Calculations on a germanium vacancy close to the Ge(001)/Al₂O₃ interface (0.6 Å into the Ge from interface 1, the upper (001) face of Ge against Al2O3, at a site bonded to 2 Ge + 2 O) with HSE06 (remark: one site in one model; the defect moves or rebonds away from this site; includes a wider rearrangement of the stack; its rebonding leaves an atom further out short of a bond; not converged with the cell's size; this method missed its lab check) yield a transition level above valence band of Ge (-2/-4) of 0.62 eV, a transition level below conduction band of Ge (-2/-4) of 0.05 eV, a transition level above valence band of amorphous Al2O3 (-2/-4) of 2.90 eV and a transition level below conduction band of amorphous Al2O3 (-2/-4) of 2.54 eV. Calculations on O vacancy close to the Ge(110)/GeO₂ interface (5.2 Å into the amorphous GeO2 from interface 1, at a site bonded to 2 Ge) with HSE06 (remark: one site in one model; one charge is only metastable; a charge may be bound only by the small cell; this method missed its lab check) yield a transition level above valence band of Ge (0/-2) of 0.81 eV, a transition level below conduction band of Ge (0/-2) of -0.14 eV, a transition level above valence band of amorphous GeO2 (0/-2) of 4.10 eV and a transition level below conduction band of amorphous GeO2 (0/-2) of 1.09 eV.